According to PBEsol, Si(001) + 2 N + 1 O + 1 H − 1 Si (structure 835105) has an E − E_start of -1.38 eV.